DFT results

With HSE06, we obtain for H4Mn2O9P2S [P1] (far configuration) (remark: not the ground state) a calculated HOMO-LUMO gap of 2.169 eV, a net magnetic moment of the simulation cell (spin only) of 16 μ_B and a max. atomic spin moment ms of 3.563 μ_B.
With r2SCAN+D3(BJ), we obtain for a (100)-oriented surface of AlCaMgPt2 [I-4m2] (6.1 Å thick) (remark: doubtful: it includes the strain energy of another functional's geometry) a γ_surf of 1.38 J/m2.
With rev-vdW-DF2, we obtain for HfS3Te3Zr2 [P1] a near-Fermi-level density of states (DOS, window half-width ≈ 0.4 eV) of 0.226 states/eV per atom.
Calculations on FrRuF6 [R-3m] with HSE06 yield a formation energy per atom of -2.27 eV/atom.
With HSE06, we obtain for the (11-20) surface of CsScS2 [R3m] (13.4 Å film) a γ_surf of 0.35 J/m2.
With r2SCAN+SOC, we obtain for Ge3Ti4W [I4/mcm] (remark: doubtful: it includes the strain energy of another functional's geometry) a formation energy per atom of -0.63 eV/atom.
Calculations on Mo_Ta in O7TaY3 [Cmcm] (1 out of 4) with PBEsol yield a net magnetic moment of the simulation cell (spin only) of 1 μ_B and a max. atomic spin moment ms of 0.561 μ_B.
With PBEsol, we obtain for As substituting for Se in Cd6SSe2Te3 [Pmm2] (1 in 4) (remark: doubtful: it includes the strain energy of another functional's geometry) a substitution energy of 1.82 eV.
Calculations on S_Se (q = 0) (site 2 of 2) in S4Se3TeZn8 [Pmm2] (32-atom host supercell, chemical potentials taken from the elemental phases) with MS-B86bl (remark: doubtful: it includes the strain energy of another functional's geometry) yield an energy of formation of -0.19 eV.
Calculations on the (100) surface of Pd8SbTe2 [C2/m] (7.1 Å film) with r2SCAN yield a γ_surf of 0.50 J/m2.
With PET-MAD-S 1.6 (machine-learned potential), we obtain for HgP2 [P43212] a formation energy per atom of 0.02 eV/atom.
With DD-r2SCANH, we obtain for Ca2O4Sn [Pbam] a calculated widest gap in the density of states around EF of 5.762 eV and a calculated HOMO-LUMO gap of 5.762 eV. As measured, Ca2O4Sn (Pbam) has a band gap of 5.05 eV.
Calculations on ordered Zr0.625Ti0.375Se [Cm] with PBEsol yield a near-Fermi-level density of states (DOS, window half-width ≈ 0.4 eV) of 0.501 states/eV per atom.
Calculations on Ca2Ag [Pnma] with PET-OMAD-S (machine-learned potential) (remark: without LO-TO splitting) yield a maximum zone-center phonon frequency (no LO-TO splitting) of 166 1/cm.
Calculations on O_i (q = 0) in BiClO3Se [P212121] (24 atoms per supercell) with HSE06 yield a calculated widest gap in the density of states around EF of 4.381 eV and a calculated HOMO-LUMO gap of 4.381 eV.
With SevenNet-0 (machine-learned potential), we obtain for a neutral Te vacancy (site 3 of 5) in La4SbTe7 [P-4m2] (24-atom cell, from the pure elements) an energy of formation of 0.47 eV.